First-principles data

Formula & Space group & Theory & a [Å] & b lattice parameter [Å] & c [Å] \\
\hline
SmV6In2Ga4 & Immm & GGA-PBE & 5.417 & 8.762 & 9.519 \\